First-principles data

[DFT-r2SCAN] Al2O3 (C2/m), Sn migration by the vacancy mechanism, θ-phase, on Al's site, paired with a vacancy of Al, charge -2 (remark: The r2SCAN search in the smaller supercell gave a path whose top lies 0.3 eV above this path's highest saddle in that same cell): [0 1 0] migration barrier = 2.73 eV, upper bound on the migration barrier in the (1 0 0) plane = 3.18 eV, upper bound on the 3D migration barrier = 4.00 eV
[RPA+ on r²SCAN's orbitals] GaP, hafnium hopping between interstitial positions, zinc-blende, neutral charge state, unpaired electrons: 2 (remark: r2SCAN's gap at that k-point is only 0.45 eV in one structure, and the RPA is unsure at small gaps): ΔE_m for three-dimensional migration = 1.30 eV
[r²SCAN on a learned potential's paths] BaNb2O6 (No. 55), vacancy-mediated barium self-diffusion, ion charge: 2, path: the easiest: migration energy ΔE_m = 3.26 eV
[RPA+ on r²SCAN's orbitals] GaAs, titanium hopping between interstitial positions, zinc-blende, 2+ charge state, unpaired electrons: 2: ΔE_m for three-dimensional migration = 1.35 eV
[RPA+ on r²SCAN's orbitals] Ga2O3, aluminum hopping between interstitial positions, β-phase, 3+ charge state (remark: this method missed its lab check): [0 0 1] migration barrier = 0.74 eV
[CCSD(T) embedded in RPA+] Si, tungsten hopping between interstitial positions, diamond-cubic, neutral charge state (remark: At the highest saddle the closed shell isn't the lowest electronic state; If the spin changes on the way, to 2 unpaired electrons, the barrier in r2SCAN could be as low as 2.33 eV; If the spin changes on the way, to 2 unpaired electrons, the barrier in HSE06 could be as low as 2.27 eV; If the spin changes on the way, to 4 unpaired electrons, the barrier in r2SCAN in the smaller cell could be as low as 2.49 eV): ΔE_m for three-dimensional migration = 2.78 eV
[HSE06 on a learned potential's paths] CdZnSe2 (P-4m2), Se migration by the interstitial mechanism, path: the easiest: migration energy ΔE_m = 0.42 eV
[RPA+ on r²SCAN's orbitals] BN, vanadium hopping between interstitial positions, hexagonal, 2+ charge state, unpaired electrons: 3 (remark: this method missed its lab check): migration energy barrier E_m within the (0 0 1) plane = 1.42 eV
[DFT-r2SCAN] Pt (No. 225), migration of the In(Pt)–V(Pt) pair, fcc: ΔE_m for 3D migration = 1.18 eV, maximum E_saddle among steps that move the dopant = 0.64 eV, activation energy of diffusion = 1.69 eV, vacancy formation energy (VFE) = 0.58 eV, dopant–vacancy binding energy (positive for a bound pair) = 0.06 eV
[DFT-HSE06] La2O3 (P-3m1), Cu migration by the interstitial mechanism, hexagonal, charge +2, unpaired electrons: 1 (remark: The lowest form's or the saddle's largest moves, in the smaller cell and then in HSE06, add up to over 0.8 Å, so HSE06's value is less sure): 2D migration barrier in the (0 0 1) plane = 0.46 eV
[r²SCAN on a learned potential's paths] Na2MgAlF7 weberite, sodium hopping between interstitial positions, ion charge: 1, path: the easiest: migration energy ΔE_m = 0.17 eV
[r²SCAN on a learned potential's paths] Ti2ZnN (No. 194), vacancy-mediated zinc self-diffusion, path: the easiest: migration energy ΔE_m = 0.40 eV
[RPA+ on r²SCAN's orbitals] ZnTe, nitrogen hopping between interstitial positions, zinc-blende, neutral charge state, unpaired electrons: 1 (remark: The search reached its limit of time before it had tried every likely hop, so a lower path is likelier than usual; this method missed its lab check): ΔE_m for three-dimensional migration = 0.81 eV
[DFT-r2SCAN] In2O3, sulfur hopping between interstitial positions, bixbyite, 2+ charge state (remark: this method missed its lab check): ΔE_m for three-dimensional migration = 1.46 eV
[DFT-r2SCAN] LiTaO3 (R3c), Pd migration by the interstitial mechanism, rhombohedral, charge 0 (remark: In r2SCAN a form with the displaced host atom further from the guest, or the host further rearranged, lies up to 0.4 eV below the lowest compact form): 2D migration barrier in the (0 0 1) plane = 0.49 eV, upper bound on the 3D migration barrier = 0.67 eV
[DFT-HSE06] GeO2, lithium hopping between interstitial positions, rutile, 1+ charge state (remark: this method missed its lab check): [0 0 1] migration barrier = 0.01 eV
[DFT-HSE06] TiO2, boron hopping between interstitial positions, rutile, 3+ charge state (remark: this method missed its lab check): [0 0 1] migration barrier = 0.72 eV
[CCSD(T) embedded in RPA+] MoS2, copper hopping between interstitial positions, bulk 2H, 1+ charge state (remark: The program warned of gap_may_close; The program warned of embedding_orbital_count_uncertain and gap_may_close; this method missed its lab check): migration energy barrier E_m within the (0 0 1) plane = 0.51 eV
[RPA+ on HSE06's orbitals] ordered Si0.5Ge0.5, manganese hopping between interstitial positions, ordered zinc-blende, 1+ charge state, unpaired electrons: 4: ΔE_m for three-dimensional migration = 0.56 eV
[DFT-HSE06] Y3Al5O12 (No. 230), silicon hopping between interstitial positions, garnet, 4+ charge state: ΔE_m for 3D migration = 1.97 eV
[RPA+ on HSE06's orbitals] ZrSiO4, hydrogen hopping between interstitial positions, zircon-type, 1- charge state (remark: this method missed its lab check): ΔE_m for three-dimensional migration = 0.32 eV
[DFT-HSE06] C (No. 227), molybdenum hopping between interstitial positions, diamond-cubic, neutral charge state (remark: At the highest saddle the closed shell isn't the lowest electronic state): ΔE_m for 3D migration = 4.31 eV
[HSE06 on a learned potential's paths] AgPO3 (No. 14), vacancy-mediated silver self-diffusion, ion charge: 1, path: the easiest: migration energy ΔE_m = 0.51 eV
[HSE06 on a learned potential's paths] Pr(HF)(BF4)2F (No. 11), vacancy-mediated hydrogen self-diffusion, ion charge: 1, path: the easiest: migration energy ΔE_m = 1.48 eV